| compound | symmetry | functional | remark | m_e* [mₑ] |
|---|---|---|---|---|
| orthorhombic Y4S3O4 | Amm2, no. 38 | optB88-vdW | - | 0.37 |
| Pb3HgSnS5 | R3m | PBEsol | doubtful: the gap is so narrow that the bands may be inverted | 0.15 |
| trigonal KLaPbF6 | P3, no. 143 | r2SCAN | - | 1.65 |
| trigonal Al6N2PAs3 | P3m1, no. 156 | AK13 | doubtful: the gap is so narrow that the bands may be inverted | 0.25 |
| tetragonal ordered NaMg0.5Zn0.5As | P-4m2, no. 115 | MS2 | - | 0.10 |
| Na2HgBrCl3 | Amm2 | PBEsol | - | 0.43 |
| orthorhombic NaAgO | Cmme, no. 67 | r2SCAN | - | 1.13 |
| orthorhombic KH2I | Pmmn, no. 59 | r2SCAN+D3(BJ) | - | 0.49 |
| Sr2TlIO6 | R3 | r2SCAN | - | 1.01 |
| trigonal CaMg2P2O8 | P-3, no. 147 | mBJ | - | 0.57 |
| rhombohedral SrCdS2O8 | R-3, no. 148 | r2SCAN | - | 0.59 |
| Ba3P2S8 | R-3m | r2SCAN+D3(BJ)-ATM | - | 0.41 |
| Cu2Al2S2TeSe | P1 | LDA | - | 0.20 |
| tetragonal ordered CsO4I0.5Br0.5 | I-4m2, no. 119 | LDA | - | 0.47 |
| trigonal PbPtWO6 | P312, no. 149 | r2SCAN | - | 0.95 |
| orthorhombic Ge2As2O | Cmc21, no. 36 | r2SCAN | - | 0.34 |
| triclinic Hg3GeS4 | P1, no. 1 | r2SCAN+D3(BJ) | - | 0.44 |
| cubic LiLaRhSb | F-43m, no. 216 | r2SCAN | - | 0.44 |
| ScInN2 | R3m | AM05 | - | 0.20 |
| InGa3AlAs2Sb3 | Cm | HSE06 | - | 0.05 |
| CaMg2Se3 | Immm | vdW-DF | - | 0.17 |
| monoclinic Ca2ZnO3 | C2/m, no. 12 | BEEF-vdW | - | 0.35 |
| tetragonal Rb2CaCl2Br2 | I4/mmm, no. 139 | HSE06 | - | 0.40 |
| tetragonal Ba2IrH5 | I4mm, no. 107 | r2SCAN | - | 1.29 |